Computed values

zinc blende GaN by HSE06@PBE → calculated bandgap 2.7 eV [lab value: band gap 3.3 eV (zincblende, low temperature)]
tetragonal LaPt2B2C (I4/mmm) by WC → mean density of states in a window of roughly ±0.2 eV centred on E_F 0.377 states/eV per atom
trigonal ordered Cd0.5Zn0.5S (P3m1), -0.75% strain applied along the [1-100] axis by DFT-PBE → a-axis lattice constant 3.989 angstrom, lattice parameter c 6.639 angstrom, mass density 4.367 g/cc, nearest-neighbor distance averaged over all atoms 2.409 angstrom, smallest first-neighbour distance of sulfur 2.350 angstrom, distance from S to its farthest first-shell neighbor 2.557 angstrom
GeTe, two-dimensional structure, biaxial in-plane strain ε = -1.5% by DFT-PBEsol → ionization potential 3.8 eV